Simulation summary

fluorinated monoclinic HfO2(-111), with 18.3 F per nm², surface F atom (bonded to 2 Hf; 2.6 Å below the adsorbate-free surface's top heavy atom; one of 3 alike) beside intact adsorbed Sn(NMe2)4, coverage 0.76 per nm²; r2SCAN ΔSCF on r2SCAN+rVV10 geometries (remark: its lab check passed, but had no case like this; the surface is metastable, as it has a lower form; a bond of the surface opens); F 1s binding energy (referenced to the vacuum level of the adsorbate-free surface, calibrated to one measured line) 692.49 eV